When RhPdAgF₆ [P4₂nm] is calculated with r2SCAN, the energy of formation is -1.51 eV per atom.
When PtPdSr₂O₆ [R3̄] is calculated with r2SCAN, the electrons per atom (filled shells, Pd 4d) is 8.0, the band centre from the valence band top (filled shells, Pd 4d) is -3.85 eV, the electrons per atom (filled shells, Pt 5d) is 7.5, the band centre from the valence band top (filled shells, Pt 5d) is -4.03 eV, the electrons per atom (filled shells, O 2p) is 5.0 and the band centre from the valence band top (filled shells, O 2p) is -2.92 eV.
We ran HSE06 on C₁₃H₁₁ClN₂OPt [P1̄] and found that its computed band gap is 1.66 eV.
We ran r2SCAN on Ga₃Fe₃Mn₂ [Pmmm] and found that its volume is 12.9 Å³ per atom.
When Al₂Zn₃Y₃ [Cmcm] is calculated with r2SCAN, the bulk modulus is 73 GPa.
When InPdMg [I4mm] is calculated with r2SCAN, the reflectance (450 nm) is 57 %, the reflectance (550 nm) is 55 %, the reflectance (633 nm) is 60 % and the reflectance (650 nm) is 61 %.
When Pd₄Ag₃YO₁₂ [Im3̄] is calculated with r2SCAN, the field gradient Vzz (Ag) is -5.56 ×10²¹ V/m², the field gradient's asymmetry (Ag) is 0.23, the field gradient Vzz (Y) is 0.00 ×10²¹ V/m², the field gradient Vzz (O) is -13.9 ×10²¹ V/m², the field gradient's asymmetry (O) is 0.47 and the quadrupole coupling size (O) is 8.58 MHz.
We ran r2SCAN on NbPdPt [Imm2] and found that its states at Fermi level with spin-orbit coupling is 0.59 per eV per atom.
We ran r2SCAN+SOC on CeOF₂ [P4/mmm] and found that its valence spin splitting is 0.00 meV, its valence spin splitting coefficient α is 0.00 eV Å, its conduction spin splitting is 0.00 meV and its conduction spin splitting coefficient α is 0.00 eV Å.
We ran r2SCAN+U on V₄LaCa₃O₁₂ [Pm] and found that its elastic constant (C46) is 3.0 GPa.
We ran HSE06 on Zn₂Ag₂Cl₇ [C2/m] and found that its sizes of the largest moments within atomic spheres (Ag) is 0.20 μB and its sizes of the largest moments within atomic spheres (Cl) is 0.12 μB.
When GaRh₂BaP [I4mm] is calculated with r2SCAN, the reflectance (450 nm) is 40 %, the reflectance (550 nm) is 45 %, the reflectance (633 nm) is 50 % and the reflectance (650 nm) is 52 %.